Task: estimate the r²SCAN result for K on Ga's site in β-Ga2O3 [C2/m] (on the 4i site with 6 O neighbours at a mean 2.00 Å) (remark: a lower state may be missing).
Answer: unpaired electrons (charge -1) 1 and unpaired electrons (charge -2) 0.0

Q: What does r2SCAN ΔSCF on r2SCAN+rVV10 geometries give for a C atom (in CH3; bonded to 3 H, and to Al of the surface) of reacted GaMe3 (split into C2H6Ga (on F) and CH3 (on Al)) on amorphous Al2O3 surface at a coverage of 7.2 F atoms per nm² (coverage 0.90 per nm²) (remark: not checked against measurements; one small patch, and a learned potential made the glass; the surface is metastable, as it has a lower form; other products may be lower)?
A: The core-level C 1s binding-energy shift (relative to C bonded to 3 H and Ga in gaseous GaMe3) is 0.22 eV, the initial-state part of the C 1s shift (relative to C bonded to 3 H and Ga in gaseous GaMe3) is 0.94 eV and the final-state (screening) part of the C 1s shift (relative to C bonded to 3 H and Ga in gaseous GaMe3) is -0.72 eV.

Task: estimate the scalar-relativistic ωB97M-V result for an isolated neutral Zr–Pb atom pair (lowest electronic state found, spin-unrestricted) (remark: unlike r2SCAN's).
Answer: net number of unpaired spins (0.4 Å apart) 2, net number of unpaired spins (1.8 Å apart) 0.00, net number of unpaired spins (2 Å apart) 0.00 and net number of unpaired spins (2.4 Å apart) 0.00

Q: What does r2SCAN+rVV10 give for the removal of one surface atom as PH3(g) on H-adsorbed InP(110) (θ = 8.2 H/nm², initially adsorbate-free surface) (1.47 nm² cell) (remark: not checked against measurements; an upper bound)?
A: The removal energy (at the easiest site found, with any ligands taken from the surface) is 1.62 eV.